Relaxed structures from a DFT study of the reaction SiH2Cl* → SiH2* + Cl* (decomposition of an adsorbed fragment; the group's Cl moves to a surface Si atom that is three or more bonds from its site, and its Si atom bonds to a surface Si atom that is two bonds from its site) at the two atoms of one dimer (Si-SiH2Cl and Si-Cl) on otherwise clean Si(001)-2×1

They can include metastable forms and reference structures, such as a clean host or a free molecule. Learned potentials proposed many of the starting structures, and made any amorphous part.

A slab (Cl2H36Si113), relaxed in r2SCAN+rVV10 with the first 64 atoms held:
151
Lattice="15.3748 0 0 0 15.3748 0 0 0 25" pbc="T T F"
H 1.922 0.789 6
H 5.766 0.789 6
H 9.609 0.789 6
H 13.453 0.789 6
H 1.922 3.055 6
H 5.766 3.055 6
H 9.609 3.055 6
H 13.453 3.055 6
H 1.922 4.633 6
H 5.766 4.633 6
H 9.609 4.633 6
H 13.453 4.633 6
H 1.922 6.899 6
H 5.766 6.899 6
H 9.609 6.899 6
H 13.453 6.899 6
H 1.922 8.476 6
H 5.766 8.476 6
H 9.609 8.476 6
H 13.453 8.476 6
H 1.922 10.742 6
H 5.766 10.742 6
H 9.609 10.742 6
H 13.453 10.742 6
H 1.922 12.32 6
H 5.766 12.32 6
H 9.609 12.32 6
H 13.453 12.32 6
H 1.922 14.586 6
H 5.766 14.586 6
H 9.609 14.586 6
H 13.453 14.586 6
Si 1.922 1.922 6.968
Si 5.766 1.922 6.968
Si 9.609 1.922 6.968
Si 13.453 1.922 6.968
Si 1.922 5.766 6.968
Si 5.766 5.766 6.968
Si 9.609 5.766 6.968
Si 13.453 5.766 6.968
Si 1.922 9.609 6.968
Si 5.766 9.609 6.968
Si 9.609 9.609 6.968
Si 13.453 9.609 6.968
Si 1.922 13.453 6.968
Si 5.766 13.453 6.968
Si 9.609 13.453 6.968
Si 13.453 13.453 6.968
Si 0 1.922 8.327
Si 3.844 1.922 8.327
Si 7.687 1.922 8.327
Si 11.531 1.922 8.327
Si 0 5.766 8.327
Si 3.844 5.766 8.327
Si 7.687 5.766 8.327
Si 11.531 5.766 8.327
Si 0 9.609 8.327
Si 3.844 9.609 8.327
Si 7.687 9.609 8.327
Si 11.531 9.609 8.327
Si 0 13.453 8.327
Si 3.844 13.453 8.327
Si 7.687 13.453 8.327
Si 11.531 13.453 8.327
Si 3.874 0.002 9.701
Si 7.648 0.003 9.703
Si 11.547 0.008 9.7
Si 15.317 0.001 9.681
Si 3.879 3.838 9.671
Si 7.652 3.841 9.668
Si 11.591 3.827 9.67
Si 15.355 3.839 9.689
Si 3.882 7.695 9.675
Si 7.645 7.692 9.681
Si 11.586 7.699 9.656
Si 15.343 7.689 9.666
Si 3.888 11.527 9.69
Si 7.647 11.527 9.689
Si 11.542 11.525 9.708
Si 15.338 11.533 9.694
Si 1.893 0.003 10.945
Si 9.623 3.806 10.9
Si 1.918 7.688 10.926
Si 9.634 7.718 10.897
Si 9.596 0.021 10.998
Si 1.941 3.851 10.959
Si 1.93 11.529 10.958
Si 9.577 11.503 10.999
Si 13.437 0.005 11.145
Si 5.763 3.832 11.103
Si 13.471 3.821 11.135
Si 5.755 7.709 11.134
Si 13.464 7.691 11.105
Si 13.444 11.543 11.148
Si 5.766 0.005 11.171
Si 5.775 11.521 11.151
Si 9.711 5.764 12.107
Si 1.912 1.922 12.281
Si 9.591 1.96 12.333
Si 1.975 5.784 12.265
Si 1.942 9.594 12.261
Si 9.541 9.559 12.331
Si 9.591 13.449 12.3
Si 1.913 13.458 12.28
Si 5.745 5.756 12.471
Si 13.486 5.767 12.491
Si 13.445 9.602 12.523
Si 5.762 1.948 12.567
Si 13.434 1.914 12.576
Si 5.772 9.61 12.588
Si 5.763 13.441 12.564
Si 13.442 13.464 12.567
Si 7.87 5.768 13.467
Si 0.123 5.801 13.748
Si 11.451 5.752 13.683
Si 0.098 1.802 13.825
Si 11.392 1.889 13.832
Si 3.731 2.034 13.811
Si 3.758 5.705 13.798
Si 0.099 9.564 13.763
Si 11.421 9.553 13.782
Si 3.719 9.678 13.788
Si 3.733 13.348 13.812
Si 7.781 13.347 13.837
Si 0.099 13.575 13.822
Si 11.411 13.56 13.828
Si 7.757 2.055 13.893
Si 7.772 9.587 13.919
Si 1.037 3.808 14.543
Si 1.019 11.562 14.541
Si 2.857 0.003 14.551
Si 8.668 0.008 14.591
Si 10.498 11.544 14.566
Si 10.756 7.609 14.939
Si 3.191 7.694 14.947
Si 10.844 3.886 14.968
Si 8.452 4.078 14.996
Si 8.358 7.495 14.982
Si 0.783 7.679 15.004
Si 10.888 0.027 15.229
Si 3.25 3.868 15.242
Si 3.229 11.512 15.236
Si 0.633 0.001 15.283
Si 8.293 11.501 15.253
H 11.397 3.968 16.351
H 0.25 7.672 16.394
H 6.18 5.721 16.465
Si 7.669 5.767 16.518
Cl 11.556 7.554 16.863
Cl 3.901 7.736 16.903
H 8.105 5.777 17.941

A slab (Cl2H34Si113), relaxed in r2SCAN+rVV10 with the first 64 atoms held:
149
Lattice="15.3748 0 0 0 15.3748 0 0 0 25" pbc="T T F"
H 1.922 0.789 6
H 5.766 0.789 6
H 9.609 0.789 6
H 13.453 0.789 6
H 1.922 3.055 6
H 5.766 3.055 6
H 9.609 3.055 6
H 13.453 3.055 6
H 1.922 4.633 6
H 5.766 4.633 6
H 9.609 4.633 6
H 13.453 4.633 6
H 1.922 6.899 6
H 5.766 6.899 6
H 9.609 6.899 6
H 13.453 6.899 6
H 1.922 8.476 6
H 5.766 8.476 6
H 9.609 8.476 6
H 13.453 8.476 6
H 1.922 10.742 6
H 5.766 10.742 6
H 9.609 10.742 6
H 13.453 10.742 6
H 1.922 12.32 6
H 5.766 12.32 6
H 9.609 12.32 6
H 13.453 12.32 6
H 1.922 14.586 6
H 5.766 14.586 6
H 9.609 14.586 6
H 13.453 14.586 6
Si 1.922 1.922 6.968
Si 5.766 1.922 6.968
Si 9.609 1.922 6.968
Si 13.453 1.922 6.968
Si 1.922 5.766 6.968
Si 5.766 5.766 6.968
Si 9.609 5.766 6.968
Si 13.453 5.766 6.968
Si 1.922 9.609 6.968
Si 5.766 9.609 6.968
Si 9.609 9.609 6.968
Si 13.453 9.609 6.968
Si 1.922 13.453 6.968
Si 5.766 13.453 6.968
Si 9.609 13.453 6.968
Si 13.453 13.453 6.968
Si 0 1.922 8.327
Si 3.844 1.922 8.327
Si 7.687 1.922 8.327
Si 11.531 1.922 8.327
Si 0 5.766 8.327
Si 3.844 5.766 8.327
Si 7.687 5.766 8.327
Si 11.531 5.766 8.327
Si 0 9.609 8.327
Si 3.844 9.609 8.327
Si 7.687 9.609 8.327
Si 11.531 9.609 8.327
Si 0 13.453 8.327
Si 3.844 13.453 8.327
Si 7.687 13.453 8.327
Si 11.531 13.453 8.327
Si 3.878 0.002 9.699
Si 7.651 0.003 9.703
Si 11.546 0.008 9.701
Si 15.318 0.001 9.68
Si 3.883 3.838 9.67
Si 7.658 3.841 9.671
Si 11.59 3.827 9.671
Si 15.356 3.839 9.69
Si 3.875 7.696 9.678
Si 7.642 7.692 9.678
Si 11.583 7.699 9.656
Si 15.342 7.689 9.668
Si 3.889 11.526 9.689
Si 7.648 11.527 9.687
Si 11.541 11.525 9.708
Si 15.339 11.532 9.694
Si 1.897 0.001 10.941
Si 9.629 3.81 10.91
Si 1.912 7.688 10.938
Si 9.628 7.722 10.895
Si 9.596 0.024 11.003
Si 1.945 3.85 10.958
Si 1.932 11.528 10.955
Si 9.576 11.504 10.999
Si 13.438 0.003 11.143
Si 5.766 3.831 11.101
Si 13.47 3.819 11.134
Si 5.751 7.711 11.132
Si 13.461 7.691 11.103
Si 5.777 11.521 11.149
Si 13.443 11.543 11.145
Si 5.768 0.004 11.17
Si 9.71 5.771 12.11
Si 1.919 1.919 12.275
Si 9.594 1.966 12.347
Si 1.98 5.781 12.276
Si 1.945 9.598 12.272
Si 9.538 9.56 12.331
Si 1.917 13.458 12.274
Si 9.59 13.45 12.299
Si 5.745 5.757 12.464
Si 13.481 5.766 12.486
Si 13.436 9.601 12.519
Si 5.764 1.947 12.566
Si 13.442 1.913 12.574
Si 5.774 9.612 12.586
Si 5.765 13.44 12.562
Si 13.444 13.462 12.565
Si 7.865 5.774 13.464
Si 11.454 5.756 13.685
Si 0.106 1.801 13.817
Si 11.409 1.873 13.838
Si 3.735 2.034 13.808
Si 3.769 5.702 13.801
Si 0.109 5.794 13.752
Si 11.416 9.549 13.782
Si 0.083 9.568 13.767
Si 3.727 9.684 13.792
Si 3.735 13.346 13.807
Si 7.781 13.343 13.837
Si 0.102 13.573 13.813
Si 11.413 13.551 13.824
Si 7.755 2.054 13.898
Si 7.772 9.588 13.92
Si 2.864 0.002 14.549
Si 1.041 3.809 14.538
Si 1.019 11.559 14.54
Si 8.666 0.004 14.586
Si 10.495 11.539 14.564
Si 10.824 3.879 14.912
Si 10.755 7.608 14.947
Si 0.809 7.679 14.944
Si 3.212 7.695 14.943
Si 8.448 4.079 14.993
Si 8.357 7.496 14.982
Si 10.886 0.013 15.225
Si 3.257 3.866 15.245
Si 3.232 11.516 15.241
Si 8.292 11.5 15.257
Si 0.639 15.373 15.275
H 6.171 5.716 16.42
Si 7.657 5.766 16.509
Cl 11.548 7.564 16.873
Cl 3.917 7.736 16.9
H 8.061 5.776 17.943

A slab (Cl2H34Si113), relaxed in r2SCAN+rVV10 with the first 64 atoms held:
149
Lattice="15.3748 0 0 0 15.3748 0 0 0 25" pbc="T T F"
H 1.922 0.789 6
H 5.766 0.789 6
H 9.609 0.789 6
H 13.453 0.789 6
H 1.922 3.055 6
H 5.766 3.055 6
H 9.609 3.055 6
H 13.453 3.055 6
H 1.922 4.633 6
H 5.766 4.633 6
H 9.609 4.633 6
H 13.453 4.633 6
H 1.922 6.899 6
H 5.766 6.899 6
H 9.609 6.899 6
H 13.453 6.899 6
H 1.922 8.476 6
H 5.766 8.476 6
H 9.609 8.476 6
H 13.453 8.476 6
H 1.922 10.742 6
H 5.766 10.742 6
H 9.609 10.742 6
H 13.453 10.742 6
H 1.922 12.32 6
H 5.766 12.32 6
H 9.609 12.32 6
H 13.453 12.32 6
H 1.922 14.586 6
H 5.766 14.586 6
H 9.609 14.586 6
H 13.453 14.586 6
Si 1.922 1.922 6.968
Si 5.766 1.922 6.968
Si 9.609 1.922 6.968
Si 13.453 1.922 6.968
Si 1.922 5.766 6.968
Si 5.766 5.766 6.968
Si 9.609 5.766 6.968
Si 13.453 5.766 6.968
Si 1.922 9.609 6.968
Si 5.766 9.609 6.968
Si 9.609 9.609 6.968
Si 13.453 9.609 6.968
Si 1.922 13.453 6.968
Si 5.766 13.453 6.968
Si 9.609 13.453 6.968
Si 13.453 13.453 6.968
Si 0 1.922 8.327
Si 3.844 1.922 8.327
Si 7.687 1.922 8.327
Si 11.531 1.922 8.327
Si 0 5.766 8.327
Si 3.844 5.766 8.327
Si 7.687 5.766 8.327
Si 11.531 5.766 8.327
Si 0 9.609 8.327
Si 3.844 9.609 8.327
Si 7.687 9.609 8.327
Si 11.531 9.609 8.327
Si 0 13.453 8.327
Si 3.844 13.453 8.327
Si 7.687 13.453 8.327
Si 11.531 13.453 8.327
Si 15.309 0.001 9.682
Si 3.905 3.846 9.689
Si 7.668 3.846 9.695
Si 15.345 3.844 9.69
Si 11.566 3.852 9.706
Si 3.858 7.681 9.678
Si 7.635 7.687 9.677
Si 11.575 7.674 9.666
Si 15.323 7.684 9.677
Si 3.899 11.539 9.67
Si 7.666 11.534 9.675
Si 11.607 11.542 9.666
Si 15.365 11.533 9.682
Si 3.868 15.372 9.696
Si 7.629 15.371 9.696
Si 11.527 15.368 9.703
Si 1.889 0.002 10.94
Si 1.944 3.844 10.94
Si 1.897 7.687 10.943
Si 9.612 7.656 10.903
Si 1.956 11.533 10.942
Si 9.649 11.559 10.901
Si 9.609 3.865 10.997
Si 9.564 15.348 10.996
Si 13.419 0.006 11.14
Si 5.736 7.673 11.119
Si 13.444 7.675 11.13
Si 13.488 11.535 11.129
Si 5.777 11.555 11.116
Si 5.794 3.846 11.156
Si 13.464 3.849 11.155
Si 5.748 15.365 11.167
Si 9.714 9.608 12.122
Si 1.914 1.923 12.268
Si 9.591 1.918 12.299
Si 1.91 5.764 12.269
Si 9.584 5.806 12.33
Si 1.944 9.611 12.269
Si 9.54 13.404 12.327
Si 1.915 13.456 12.268
Si 5.743 9.615 12.466
Si 13.502 9.605 12.515
Si 13.46 13.454 12.538
Si 5.761 1.922 12.567
Si 13.44 1.922 12.562
Si 5.757 5.776 12.568
Si 13.435 5.771 12.568
Si 5.773 13.439 12.588
Si 7.863 9.619 13.474
Si 11.461 9.604 13.703
Si 0.1 1.817 13.805
Si 7.781 1.821 13.836
Si 3.725 2.03 13.807
Si 11.411 2.027 13.829
Si 3.724 5.656 13.802
Si 11.391 5.725 13.82
Si 0.097 5.878 13.81
Si 0.128 9.501 13.797
Si 3.764 9.719 13.802
Si 3.727 13.346 13.804
Si 11.421 13.405 13.774
Si 0.103 13.563 13.808
Si 7.749 5.888 13.895
Si 7.775 13.431 13.92
Si 2.839 -0.001 14.539
Si 0.982 3.848 14.542
Si 2.862 7.694 14.531
Si 0.993 11.533 14.54
Si 10.491 0.014 14.565
Si 8.684 3.85 14.589
Si 10.822 7.717 14.946
Si 8.425 7.918 14.995
Si 8.37 11.344 14.985
Si 10.766 11.471 14.952
Si 10.902 3.871 15.234
Si 0.616 0.003 15.267
Si 3.206 3.845 15.267
Si 0.64 7.693 15.264
Si 3.22 11.531 15.261
Si 8.287 15.348 15.254
H 6.189 9.601 16.461
Si 7.68 9.621 16.522
Cl 11.588 7.748 16.877
Cl 11.544 11.498 16.879
H 8.101 9.62 17.951
